Computed values

Crystal, System, Method, Remark, Charge-state transition level (+/−) under the CBM [eV], "E_c − E(+1/-1), both charge states taken after any downhill hop [eV]"
interstitial H in amorphous In-Si-Zn oxide (In:Si:Zn = 3:1:2), mean over sites, HSE06 (relaxed in HSE06), "a learned potential made the glass; not checked against measurements; the RPA puts such levels lower in energy; some of its traps are shallow in r2SCAN, and may ionise in a larger cell", -0.51, -0.51